Simulation summary

Sc3Ni4As4 (Immm) by anisotropic Eliashberg theory in PBEsol => superconducting transition temperature from anisotropic Eliashberg theory 0.0 K
V2C (P-3m1) by GGA-PBEsol => phonon-limited electrical resistivity at 300 K in the lowest-resistivity direction 27.22 uOhm cm, resistivity anisotropy ρ_max/ρ_min 1.13, electron-phonon resistivity at 77 K in the Ziman approximation 2.80 uOhm cm, temperature coefficient of the phonon-limited resistivity at 300 K 0.425 % per K, Drude scattering time τ at 300 K 25.8 fs, unscreened plasma energy ħω_p calculated with the PBEsol functional 2.54 eV
Ce3CoC4 (P-1) by r²SCAN (remark: the magnetic order is undecided) => highest magnetic moment on any atom 0.80 Bohr magnetons, magnetization 0.00 T, unsigned degree of spin polarisation at EF 0.00 %, ferromagnetic stabilization energy relative to the lowest competing magnetic order -4 meV per magnetic atom
Li2WO4 (Fd-3m) by HSE => ΔHf -2.24 eV atom⁻¹; vs observed: Li2WO4 (R-3): formation enthalpy -1603 kJ/mol